With r2SCAN+rVV10, we obtain for monoclinic LiPb2YSe4 [P2/m] a m_e*[010] of 0.21 mₑ, an electron effective mass m_e* at 11° from the (001) normal of 1.1 mₑ and an electron effective mass m_e* at 11° from a of 4.9 mₑ.
With r2SCAN shifted to the HSE06 gap, we obtain for orthorhombic Li2HgSnF8 [Cmmm] a refractive index along the a axis at 589 nm of 1.49, a refractive index along the b axis at 589 nm of 1.58 and an index of refraction for c-polarized light (589 nm) of 1.52.
Calculations on orthorhombic FrLiLa2O4 [Cmcm] with r²SCAN yield a ΔH_f of -2.9 eV per atom.
With r2SCAN+U, we obtain for orthorhombic Ag3CuF8 [C222] a Cu local moment of 0.79 μ_B.
With r²SCAN, we obtain for the 193Ir Mössbauer spectrum of trigonal BaPdIrO6 [P312] an iridium isomer shift referenced to metallic iridium of 0.84 mm/s.
With r2SCAN+rVV10, we obtain for monoclinic C9H7NO2 [P21] an average Bader volume per C atom of 9.4 Å^3, an average Bader volume per H atom of 6.1 Å^3, an average Bader volume per O atom of 18.4 Å^3 and an average Bader volume per N atom of 11.2 Å^3.
Calculations on the 119Sn Mössbauer spectrum of trigonal La6MgSn2S14 [P3] with r²SCAN yield a ⟨δ⟩ relative to CaSnO3 or SnO2 of 1.32 mm/s.
With r²SCAN, we obtain for orthorhombic Ba2Pd3Ge5 [Ibam] a shortest Pd–Ge bond length of 2.56 Å and a shortest Ba–Ge bond length of 3.36 Å.
Calculations on BaY4Zn5 [P4/mmm] with r²SCAN yield a volume-specific absorption cross-section σ_abs/V of a small sphere in H₂O (400–700 nm) of 18 μm²/μm³ and a volume-specific absorption cross-section σ_abs/V of a small sphere in H₂O (700–1350 nm) of 7.3 μm²/μm³.
With r²SCAN, we obtain for La2Cu4ZnSn [P-3m1] a volume-specific absorption cross-section σ_abs/V of a small sphere in H₂O (400–700 nm) of 21 μm²/μm³ and a volume-specific absorption cross-section σ_abs/V of a small sphere in H₂O (700–1350 nm) of 6.4 μm²/μm³.
Calculations on orthorhombic CaMgPd [Pnma] with r²SCAN yield a N_3d(E_F) of Ca in states/(eV·Ca atom) of 0.35 and a N_4d(E_F) of Pd in states/(eV·Pd atom) of 0.089.
With r2SCAN+rVV10, we obtain for orthorhombic GeSe2 [Fdd2] an electron effective mass along a of 1.2 mₑ, a m_e*[010] of 1.7 mₑ and a m_e* along c of 2.4 mₑ.
With r2SCAN+rVV10 shifted to the HSE06 gap, we obtain for orthorhombic K2FeSe2 [Ibam] a refractive index in the long-wavelength limit of 2.24, an electronic dielectric constant of 5.01, a static electronic birefringence of 0.475, a birefringence Δn at 589 nm of 0.951, an absorption threshold for vertical transitions at α = 1 μm⁻¹ of 1.88 eV and a calculated onset–gap separation (E_onset − E_gap) of 0.04 eV.
Calculations on tetragonal YScZn2 [P4/mmm] with r²SCAN yield a ΔH_f of -0.4 eV per atom.
Calculations on orthorhombic RbGdMnSe3 [Cmcm] with r2SCAN+rVV10 shifted to the HSE06 gap yield an absorption threshold for vertical transitions at α = 1 μm⁻¹ of 3.15 eV, a calculated onset–gap separation (E_onset − E_gap) of 0.24 eV, an absorption threshold for vertical transitions at α = 10 μm⁻¹ of 3.39 eV, an α_dir(589 nm) of 0.00 per μm and an ideal PCE at 0.5 μm absorber thickness (direct transitions only) of 3.1 %.
With r²SCAN, we obtain for tetragonal CaZn4Sn3 [P4/mmm] a ħω_p (intraband, unscreened) of 4.34 eV, a minimum unscreened ħω_p over polarizations of 3.49 eV, a lowest plasmon frequency of 12.62 eV, a solar absorptivity of the opaque material of 37 %, a daylight transmission at 10 nm thickness of 18 % and a spectral width of the hyperbolic regime of 0.00 eV.
Calculations on rhombohedral Cu3Au3Ga2 [R32] with r²SCAN yield a ΔH_f of 0.0 eV per atom.
With r²SCAN, we obtain for Bi4Ir6O19 [I23] an O 2p orbital occupancy per atom of 4.9 and a centroid of the occupied O 2p PDOS (E_F = 0) of -4.56 eV.
With r²SCAN, we obtain for tetragonal ordered Hf0.5Ti0.5CoIrGa [P-4m2] a total magnetic moment per atom of 0.0 μ_B/atom.
With r²SCAN, we obtain for RbCa(CO3)F [P-62m] an average electron effective mass of 0.61 mₑ.
Calculations on tetragonal Rb2CaP4O12 [I-4] with r²SCAN yield a m_e* (∥ ab) of 0.53 mₑ and a m_e* along c of 0.56 mₑ.
With r2SCAN+U, we obtain for clinopyroxene NaFeGe2O6 a paramagnetic Curie temperature θ_p of -94 K. In the lab, it shows a Curie-Weiss temperature of -135 K (pyroxene, monoclinic C2/c, powder, Curie-Weiss fit above 100 K, SQUID magnetometry).
Calculations on orthorhombic PdZnAl3 [Cmce] with r²SCAN yield a density ρ of 5.27 g/cc.
Calculations on tetragonal Hf2SiP3 [P-4m2] with r²SCAN yield a ΔH_f of -0.9 eV per atom.
With r²SCAN, we obtain for Sc8CoPt2 [C2/m] a N_3d(E_F) of Sc in states/(eV·Sc atom) of 0.78, a N_3d(E_F) of Co in states/(eV·Co atom) of 0.20 and a N_5d(E_F) of Pt in states/(eV·Pt atom) of 0.12.
With r²SCAN, we obtain for tetragonal UCu2Ge2 [I4/mmm] a calculated band gap with SOC of 0.00 eV. In experiments on it, the band gap is 0 eV (ThCr2Si2 type, a metal, no gap).
Calculations on orthorhombic La3SiN4F [Pnma] with r²SCAN yield a m_e* along c of 1.3 mₑ, an electron effective mass along a of 1.7 mₑ and a m_e*[010] of 1.9 mₑ.
With r²SCAN, we obtain for monoclinic NaGaS3 [P21] a m*_DOS (electrons) of 0.89 mₑ, an effective density of states for electrons at T = 300 K of 2.1e+19 per cm³, an energy separation between the two lowest conduction bands of 0.82 eV, a hole mass of 1.1 mₑ, a density of states effective mass of holes of 1.5 mₑ and a valence band effective density of states N_v at 300 K of 4.8e+19 per cm³.
With r²SCAN, we obtain for monoclinic Ba3Au2Ge4 [C2/m] an elastic stiffness C11 of 84.3 GPa, an elastic stiffness C12 of 32.2 GPa, an elastic stiffness C13 of 33.8 GPa, an elastic stiffness C22 of 104 GPa, an elastic stiffness C23 of 36.0 GPa and an elastic stiffness C33 of 90.1 GPa.
With r2SCAN+U, we obtain for orthorhombic RbNiScF6 [Imma] a Rb 4p orbital occupancy per atom of 6.0, a centroid of the occupied Rb 4p PDOS (E_VBM = 0) of -9.11 eV, a Ni 3d orbital occupancy per atom of 8.1, a centroid of the occupied Ni 3d PDOS (E_VBM = 0) of -1.61 eV, a Sc 3d orbital occupancy per atom of 1.0 and a centroid of the occupied Sc 3d PDOS (E_VBM = 0) of -4.16 eV.
With r²SCAN, we obtain for monoclinic Ba2SrBiO6 [P21/c] a worst-axis ρ_0λ of 153 ×10⁻¹⁶ Ω m² and a spin polarization of the current of -100 %.
With r2SCAN+U, we obtain for tetragonal Y2MnO4(AsO4) [I-4m2] a ΔH_f of -2.6 eV per atom.